Computed values

DFT-r2SCAN run on O-vacancy defect near the interface of an amorphous SiO₂ film on amorphous InGaZnO₄ (model #2), distance to interface 1 = 0.4 Å, in a-SiO₂, nearest neighbors 2 × In, 1 × Si (remark: one site in one model; shallow levels aren't counted; includes a wider rearrangement of the stack) finished: stable charge state at the a-InGaZnO₄ VBM = 2 e, charge state of lowest formation energy at the conduction band minimum of amorphous InGaZnO₄ = 0.00 e